compound; symmetry; theory; formation energy [eV/atom]; measured
K2Ni(CN)4; P21/c; r2SCAN; -0.20; -
TlNiTi2S6; P-31m; r2SCAN; -1.04; -
Th2CuAu3; P6/mmm; r2SCAN; -0.65; -
Ba5Ca3Te8; R-3m; r²SCAN+rVV10; -2.01; -
NiTc2O8; P-3; r²SCANh; -1.46; -
K2Sc6S9; P-31m; r2SCAN; -2.11; -
ScGa3O6; P21/m; r2SCAN; -2.52; -
Al12Ge; R-3; r2SCAN; 0.05; -
LuInF6; P21/m; r2SCAN; -3.59; -
TiTaNbMo2Tc2; Cmmm; r2SCAN; -0.40; -
Pd5InTe2; I4/mmm; r2SCAN; -0.33; -
LiVO2(OH)2; P21; r2SCAN; -1.92; -
RbCaDySe3; P21/m; r2SCAN; -2.10; -
K3Bi3HfS8; R-3m; r²SCAN+rVV10; -1.09; -
Pt4ZnAl4Si3; R3m; revTPSS; -0.61; -
SnSi23O48; C2; r2SCAN; -2.95; -
Rb2BeSiTe2Se2; C2/c; PBEsol; -0.74; -
Ba2LaFe3O8; P4/mmm; r²SCAN+U; -2.54; -
cadmium sulfide; R-3; r²SCAN+rVV10; -0.68; CdS (P63mc): formation enthalpy = -155 kJ/mol, or -0.803 eV/atom (298 K)
NbSbS4; Cmm2; r²SCAN+rVV10; -0.55; -
YbAl2O4; P21; HSE06; -3.11; -
LaAlN2; Pmmn; r²SCAN+rVV10; -1.57; -
Ni11Ge2BTe3; Amm2; r2SCAN; -0.13; -
Ta3AsS3; P63/m; r2SCAN; -0.99; -